Calculated properties

Q: What does HISS give for a vacancy of O in monoclinic HfO2 (P21/c) (on the O site with 4 Hf neighbours at a mean 2.20 Å, net spin 1 μB at charge +1 and 0 μB at charge 0, in a metastable form at charge +1) (remark: such barriers missed their lab check, and real ones can be far lower)?
A: The classical electron capture barrier at charge +1 from the configuration coordinate diagram is 0.36 eV and the Marcus barrier for electron capture in charge state +1 is 0.34 eV.